Computed values

third TS of HF$_2$⁻-induced Si–N bond scission in aqueous SiF$_3$-NHSiH$_3$ (a molecular model of silicon nitride), 3 further explicit waters, etchant at 1 mol/L, associative path; at this point: Si-O forms by ωB97M-V/SMD//B3LYP-D4 => Wiberg bond order (WBO) of the silicon–nitrogen bond to the leaving group 0.50, IAO partial charge of the central Si 2.04 e, intrinsic atomic orbital (IAO) charge of the departing nitrogen -0.98 e, Wiberg index of the developing Si···O bond 0.04
the fourth transition state in the aqueous cleavage of the Si-N bond of Si(NH2)3-NHSi(OH)3 (a cluster model of silicon nitride) by H3PO4, 3 further explicit waters, etchant at 1 mol/L, associative path; at this point: Si-N breaks by ωB97M-V/SMD//B3LYP-D4 => Wiberg bond order (WBO) of the silicon–nitrogen bond to the leaving group 0.14, IAO partial charge of the central Si 1.80 e, intrinsic atomic orbital (IAO) charge of the departing nitrogen -1.02 e
third saddle point on the path by which HF cleaves the Si–N bond of the silicon nitride model compound SiF$_3$-N(SiH$_3$)$_2$ in water, 3 further explicit waters, etchant at 1 mol/L, associative path; at this point: Si-O forms by ωB97M-V/SMD//B3LYP-D4 => Wiberg bond order (WBO) of the silicon–nitrogen bond to the leaving group 0.48, IAO partial charge of the central Si 2.03 e, intrinsic atomic orbital (IAO) charge of the departing nitrogen -1.11 e, Wiberg index of the developing Si···O bond 0.06
third transition state in the aqueous cleavage of the Si-N bond of Si(NH2)3-NHSi(OH)3 (a cluster model of silicon nitride) by HF with H3O⁺, 3 further explicit waters, etchant at 1 mol/L, its parts already together, associative path; at this point: H transfer by ωB97M-V/SMD//B3LYP-D4 => Wiberg bond order (WBO) of the silicon–nitrogen bond to the leaving group 0.68, IAO partial charge of the central Si 1.77 e, intrinsic atomic orbital (IAO) charge of the departing nitrogen -1.21 e
second transition state in the aqueous cleavage of the Si-N bond of Si(NHSiH3)2F-NHSiH3 (a cluster model of silicon nitride) by OH⁻ with N(CH3)4⁺, 3 further explicit waters, etchant at 1 mol/L, its parts already together, associative path; at this point: H transfer by ωB97M-V/SMD//B3LYP-D4 => Wiberg bond order (WBO) of the silicon–nitrogen bond to the leaving group 0.50, IAO partial charge of the central Si 1.77 e, intrinsic atomic orbital (IAO) charge of the departing nitrogen -1.03 e
the second intermediate in the aqueous cleavage of the Si-N bond of Si(OH)2-NH in the ring Si(OH)2NH(SiH2NH)3 (a cluster model of silicon nitride) by F⁻, 3 further explicit waters, etchant at 1 mol/L, associative path; at this point: adduct by ωB97M-V/SMD//B3LYP-D4 => Wiberg bond order (WBO) of the silicon–nitrogen bond to the leaving group 0.77, IAO partial charge of the central Si 1.83 e, intrinsic atomic orbital (IAO) charge of the departing nitrogen -1.19 e, Si-F WBO (newly formed bond) 0.38
third intermediate in the aqueous cleavage of the Si-N bond of Si(NH2)2F-NHSiH3 (a cluster model of silicon nitride) by acid hydrolysis with H3O⁺, 3 further explicit waters, etchant at 1 mol/L, associative path; at this point: adduct by ωB97M-V/SMD//B3LYP-D4 => Wiberg bond order (WBO) of the silicon–nitrogen bond to the leaving group 0.76, IAO partial charge of the central Si 1.85 e, intrinsic atomic orbital (IAO) charge of the departing nitrogen -1.19 e, Si-O WBO (newly formed bond) 0.78
second transition state in the aqueous cleavage of the Si-N bond of SiF3-N(SiH3)2 (a cluster model of silicon nitride) by water (helped by F⁻), 3 further explicit waters, etchant at 1 mol/L, associative path; at this point: Si-O forms by ωB97M-V/SMD//B3LYP-D4 => Wiberg bond order (WBO) of the silicon–nitrogen bond to the leaving group 0.69, IAO partial charge of the central Si 1.97 e, intrinsic atomic orbital (IAO) charge of the departing nitrogen -1.34 e, Wiberg index of the developing Si···O bond 0.09